| Crystal | Space group | Functional | Volume [A^3/atom] |
|---|---|---|---|
| BiTcO₅ | P1̄ | r²SCAN+rVV10 | 16 |
| Na₅Li(O₂)(SO₄)₂ | I4mm | r2SCAN | 12 |